Computed values

- Na2Zn3(SeO3)4 [C2/c]: DFT (r2SCAN) calculated VBM–CBM gap 4.07 eV
- copper nitride [Pm$\bar{3}$m, No. 221], structure from r2SCAN relaxation: hybrid DFT (HSE06) calculated VBM–CBM gap 0.87 eV [experiment: band gap 1.75 eV]
- VAgCs$_{2}$S$_{4}$ [Fddd, No. 70]: DFT (r2SCAN) calculated VBM–CBM gap 1.60 eV
- PbFeO$_{4}$B [Pnma, No. 62]: r2SCANh calculated VBM–CBM gap 3.03 eV